diffusion of the interstitial C along the coincidence interface of C54 TiSi2(001) with Ti-terminated TiN(111), matched at 7:19 surface cells, rotated by 4.2°, TiN strained by -3.1% and -3.6%, with a the shortest axis and c the longest by RPBE (remark: the same calculation in r2SCAN missed its lab check; an idealized interface; the host has moments that may be an artifact; not relaxed in its magnetic state; the interface was relaxed in a higher electronic state) => segregation energy from the same defect in bulk TiSi2 (negative if bound) -2.33 eV
diffusion of the pair of substitutional Sb and a vacancy on Si sites along the coherent interface of C54 TiSi2(001) with O-terminated α-quartz SiO2(0001), matched at 1:1 surface cells, rotated by 0.1°, SiO2 strained by -2.9% and -3.4%, with a the shortest axis and c the longest by GGA-PBEsol (remark: the same calculation in r2SCAN missed its lab check; an idealized interface) => segregation energy from the same defect in bulk TiSi2 (negative if bound) -3.01 eV
diffusion of the pair of substitutional Mg and a vacancy on Ti sites along the (011) twin boundary in C54 TiSi2, with a the shortest axis and c the longest by RPBE (remark: not checked against measurements) => segregation energy from the same defect in bulk TiSi2 (negative if bound) -1.10 eV